HSE06 hybrid DFT run on La2RhZnC (P4/mmm) finished: bulk modulus = 90 GPa